silylated alpha-cristobalite SiO2 (101) surface, 2.4 O-SiMe3 and 2.4 OH per square nanometer, etch step (*O)Si(CH3)3 + HF(g) + MeOH(g) → (*O)SiF(CH3)2 + CH3OH(g) + CH4(g) (HF replacing CH3, with MeOH as the proton's relay), in-plane supercell area: 1.63 nm2 by RPBE//r2SCAN+rVV10 (remark: r2SCAN+rVV10 missed its lab check on barriers) => activation energy from the adsorbed state 2.23 eV, saddle-point energy relative to the separated reactants 1.93 eV, reverse barrier from the adsorbed products 3.64 eV
Si(100)-2×1 surface with one OH and one H per dimer and all OH groups aligned on one side of the row, reaction O-H* + O-Ti(NMe2)3* → (O)2Ti(NMe2)2* + HNMe2 (later ligand exchange; following O-H* + Ti(NMe2)4 → O-Ti(NMe2)3* + HNMe2; the grafted Ti is bonded to one O of the surface), computational cell spanning 1.18 nm^2 by HSE06-D3(BJ)//r2SCAN+rVV10 with a ωB97M-V cluster correction (remark: r2SCAN+rVV10 missed its lab check on barriers; may be largely strain; the saddle covers only part of the step) => E_a 0.26 eV, reverse barrier from the adsorbed products 0.78 eV, effective barrier with desorption included (largest climb from any state to a later one along the reaction path) 0.42 eV